Computed values

Formula	Space group	System	Theory	Mean-field T_N from exchange constants fitted to magnetic orderings in HSE06 [K]	Curie–Weiss temperature Θ_CW from a spin-model fit to HSE06 energies of magnetic orders [K]	Spin-wave bandwidth (HSE06, total-energy mapping) [meV]	Spin-wave velocity v_sw from exchange constants fitted to magnetic orders in HSE06 [km s⁻¹]
CoCN2	P63/mmc	transition: Néel	HSE06 fit to orders	385	-299	75	41.8